Q: What does DFT-PBEsol give for Pb₄SnS₅ (lead tin sulfide) (C2/m, No. 12)?
A: The Voigt–Reuss–Hill shear modulus is 32.58 GPa, the Hill Young's modulus E_H is 82.70 GPa, the Poisson's ratio (Hill) is 0.269, the longitudinal sound speed in the polycrystalline material is 3.764 km s⁻¹, the polycrystalline transverse sound velocity is 2.115 km s⁻¹ and the θ_D^el is 238.8 K.

Task: estimate the DFT-HSE06 result for SrCaYAgSe₄ (P2/m, No. 10).
Answer: Voigt–Reuss–Hill shear modulus 26.71 GPa, Hill Young's modulus E_H 68.81 GPa, energy relative to the composition-weighted average of Ca₂YAgSe₄ and Sr₂YAgSe₄ in their P2/m forms -12.56 meV per atom, Poisson's ratio (Hill) 0.288, longitudinal sound speed in the polycrystalline material 4.216 km s⁻¹ and polycrystalline transverse sound velocity 2.300 km s⁻¹

Q: What does rVV10 give for Mg₂MnIBr₅ (Cm, No. 8)?
A: The Voigt–Reuss–Hill shear modulus is 10.74 GPa, the Hill Young's modulus E_H is 27.62 GPa, the maximum zone-centre vibrational frequency of the computational cell is 257.6 cm-1, the maximum local spin moment is 4.494 Bohr magnetons, the energy relative to the composition-weighted average of Mg₂MnI₆ and Mg₂MnBr₆ in their P3̄1m forms is 7.099 meV per atom and the Poisson's ratio (Hill) is 0.286.

Q: What does SevenNet-0 (machine-learned potential) give for ordered NbW₀.₅Mo₀.₅ (Fm3̄m, No. 225)?
A: The Voigt–Reuss–Hill shear modulus is 37.30 GPa, the Hill Young's modulus E_H is 106.3 GPa, the C11 is 292.4 GPa, the C12 is 208.1 GPa, the C44 is 34.37 GPa and the Poisson's ratio (Hill) is 0.425.

Q: What does MACE-MPA-0+D3(BJ) (machine-learned potential) give for GaAlSe₃ (gallium aluminum selenide) (C2/m, No. 12)?
A: The Voigt–Reuss–Hill shear modulus is 16.29 GPa, the Hill Young's modulus E_H is 40.85 GPa and the Poisson's ratio (Hill) is 0.254.

Q: What does PET-OMat-S+D3(BJ) (machine-learned potential) give for Sb₆SeTe₈ (C2/m, No. 12)?
A: The Voigt–Reuss–Hill shear modulus is 14.99 GPa, the Hill Young's modulus E_H is 37.97 GPa and the Poisson's ratio (Hill) is 0.266.

Q: What does PET-OMat-S (machine-learned potential) give for Ru₂Ni₆SiGe₃ (Pm, No. 6)?
A: The Voigt–Reuss–Hill shear modulus is 52.59 GPa, the Hill Young's modulus E_H is 144.2 GPa, the maximum zone-centre vibrational frequency of the computational cell is 377.3 cm-1, the energy relative to the composition-weighted average of RuNi₃Ge₂ and RuNi₃Si₂ in their Pmc21 forms is -3.353 meV per atom, the Poisson's ratio (Hill) is 0.371 and the longitudinal sound speed in the polycrystalline material is 5.350 km s⁻¹.

Q: What does PET-OMAD-S (machine-learned potential) give for Ag₂AsS₃ (Imm2, No. 44)?
A: The Voigt–Reuss–Hill shear modulus is 17.15 GPa, the Hill Young's modulus E_H is 46.77 GPa, the Poisson's ratio (Hill) is 0.364, the longitudinal sound speed in the polycrystalline material is 4.023 km s⁻¹, the polycrystalline transverse sound velocity is 1.861 km s⁻¹ and the θ_D^el is 224.0 K.

Q: What does SevenNet-l3i5 (machine-learned potential) give for the Y-Zr-In compound YZr₅In₆ (Immm, No. 71)?
A: The Voigt–Reuss–Hill shear modulus is 25.34 GPa, the Hill Young's modulus E_H is 69.69 GPa, the Poisson's ratio (Hill) is 0.375, the longitudinal sound speed in the polycrystalline material is 4.119 km s⁻¹, the polycrystalline transverse sound velocity is 1.842 km s⁻¹ and the θ_D^el is 218.0 K.

Q: What does DFT-PBEsol give for MgCd₂ZnO₄ (magnesium cadmium zinc oxide) (Cm, No. 8)?
A: The Voigt–Reuss–Hill shear modulus is 25.90 GPa, the Hill Young's modulus E_H is 72.27 GPa and the Poisson's ratio (Hill) is 0.395.

Task: estimate the PET-OMAD-S (machine-learned potential) result for the W-Mo compound W₄Mo₃ (C2/m, No. 12).
Answer: Voigt–Reuss–Hill shear modulus 107.9 GPa, Hill Young's modulus E_H 286.9 GPa, Poisson's ratio (Hill) 0.330, longitudinal sound speed in the polycrystalline material 5.216 km s⁻¹, polycrystalline transverse sound velocity 2.629 km s⁻¹ and θ_D^el 351.6 K

Task: estimate the PET-MAD-S 1.6 (machine-learned potential) result for Cd₃ZnS₃Te (Cm, No. 8).
Answer: Voigt–Reuss–Hill shear modulus 17.11 GPa, Hill Young's modulus E_H 46.44 GPa, Poisson's ratio (Hill) 0.357, longitudinal sound speed in the polycrystalline material 3.926 km s⁻¹, polycrystalline transverse sound velocity 1.852 km s⁻¹ and θ_D^el 209.3 K